Formula  Symmetry  System  Method  Remark  Result
SiSn  F-43m  -  r²SCAN  -  bulk modulus B0 64 GPa
orthorhombic PdAgAuSe  Amm2, orthorhombic  SL with (m, n) = (1, 1)  TPSS  doubtful: it includes the strain energy of another functional's geometry  heat of formation -0.02 eV atom⁻¹
orthorhombic ordered Zr0.5Ti0.5O2  Pmma, orthorhombic  SL with (m, n) = (2, 2)  HSE  -  average distance from Zr to its 6 nearest neighbors 2.062 Å
trigonal TaPtSe3Te  P3m1, trigonal  -  WC  doubtful: it includes the strain energy of another functional's geometry  heat of formation -0.46 eV atom⁻¹
tetragonal SmOBr  P4/nmm, tetragonal  -  r²SCAN+D3(BJ)  -  net magnetic moment μ 1.67 μB per atom
cubic LaYOs4  F-43m, cubic  SL with (m, n) = (1, 1)  v2-sregTM  -  DOS within ~0.4 eV of EF 1.084 states/eV per atom
orthorhombic ZrGe  Pnma, orthorhombic  -  HSE  -  heat of formation -0.92 eV atom⁻¹
hexagonal Mo2AlN  P-6m2, hexagonal  -  r²SCAN  -  ρ 7.591 g/cc; average nearest-neighbor distance ⟨dNN⟩ 2.324 Å; unit cell dimension a 2.825 Å; c 7.369 Å; average distance from Al to its 12 nearest neighbors 2.802 Å